DFT results

crystal, space group, functional, result
radium uranium titanium oxide (Ra2UTiO6), I4/mmm, r2SCAN+U, effective mass of holes in the a–b plane 31 m_0
Cu2MgSiTeSe3, Cm, r2SCAN meta-GGA, hole effective mass along the b axis 0.34 m_0; hole effective mass at 10° from the c* axis 1.1 m_0; hole effective mass m_h* at 10° from [100] 4.3 m_0
lithium silver technetium chloride (LiAgTcCl6), P-31c, r2SCAN meta-GGA, effective mass of holes in the a–b plane 3.7 m_0; m_h* (∥ c) 1.6 m_0
C18H14N2O3, P-1, r2SCAN+rVV10, hole mass m_h at 23 degrees from [110] 5.5 m_0; hole mass m_h at 10 degrees from [10−1] 18 m_0